LaPt4Au (space group F-43m) was studied in r2SCAN, where its per-atom electron population of the occupied Au(5d) states equals 9.7 and its centre of gravity of the occupied Au 5d states with respect to the Fermi energy equals -3.51 eV.